Calculated properties

LDA run on trigonal In₂Bi₂Te₅ (P3̄m1, no. 164), Sn_In defect, 1/8 substitution (remark: doubtful: it includes the strain energy of another functional's geometry) finished: ΔE_sub = 0.09 eV